First-principles data

cesium copper cadmium chloride (CsCuCdCl6) in No. 149
functional: r2SCAN+rVV10 shifted to the HSE06 gap
long-wavelength limit of the optical refractive index n∞: 1.92
high-frequency dielectric constant: 3.69
refractive index n (λ = 589 nm): 2.40
zero-frequency electronic birefringence Δn(0): 0.061
optical anisotropy Δn (589 nm): 0.071
direct optical absorption onset E_onset at 1 μm⁻¹: 1.85 eV

palladium zirconium telluride (PdZrTe2) in No. 156
functional: r2SCAN+rVV10 shifted to the HSE06 gap
long-wavelength limit of the optical refractive index n∞: 3.40
high-frequency dielectric constant: 11.6
refractive index n (λ = 589 nm): 4.21
zero-frequency electronic birefringence Δn(0): 0.353
optical anisotropy Δn (589 nm): 0.952
direct optical absorption onset E_onset at 1 μm⁻¹: 1.18 eV

silver cadmium protactinium oxide (AgCd2PaO6) in No. 12
functional: r2SCAN shifted to the HSE06 gap
long-wavelength limit of the optical refractive index n∞: 2.24
high-frequency dielectric constant: 5.00
refractive index n (λ = 589 nm): 2.41
zero-frequency electronic birefringence Δn(0): 0.406
optical anisotropy Δn (589 nm): 0.534
direct optical absorption onset E_onset at 1 μm⁻¹: 2.73 eV

C8H20F6N4O6PRh2 in P-1
functional: r2SCAN+rVV10 shifted to the HSE06 gap
long-wavelength limit of the optical refractive index n∞: 1.72
high-frequency dielectric constant: 2.97
refractive index n (λ = 589 nm): 1.80
zero-frequency electronic birefringence Δn(0): 0.182
optical anisotropy Δn (589 nm): 0.340
direct optical absorption onset E_onset at 1 μm⁻¹: 1.87 eV

lithium lanthanum neptunium oxide (Li2LaNpO6) in No. 148
functional: r2SCAN shifted to the HSE06 gap
long-wavelength limit of the optical refractive index n∞: 2.06
high-frequency dielectric constant: 4.24
refractive index n (λ = 589 nm): 2.13
zero-frequency electronic birefringence Δn(0): 0.002
optical anisotropy Δn (589 nm): 0.005
Abbe number: 19

C2H6F3NOSi in No. 14
functional: r2SCAN+rVV10 shifted to the HSE06 gap
long-wavelength limit of the optical refractive index n∞: 1.47
high-frequency dielectric constant: 2.15
refractive index n (λ = 589 nm): 1.48
zero-frequency electronic birefringence Δn(0): 0.063
optical anisotropy Δn (589 nm): 0.066
Abbe number: 83

sodium osmium hydride (Na3OsH7) in No. 136
functional: r2SCAN shifted to the HSE06 gap
long-wavelength limit of the optical refractive index n∞: 1.81
high-frequency dielectric constant: 3.26
refractive index n (λ = 589 nm): 1.85
zero-frequency electronic birefringence Δn(0): 0.003
optical anisotropy Δn (589 nm): 0.002
Abbe number: 29

lithium neptunium chloride (LiNpCl5) in No. 15
functional: r2SCAN+rVV10 shifted to the HSE06 gap
long-wavelength limit of the optical refractive index n∞: 1.74
high-frequency dielectric constant: 3.02
refractive index n (λ = 589 nm): 1.78
zero-frequency electronic birefringence Δn(0): 0.047
optical anisotropy Δn (589 nm): 0.048
Abbe number: 27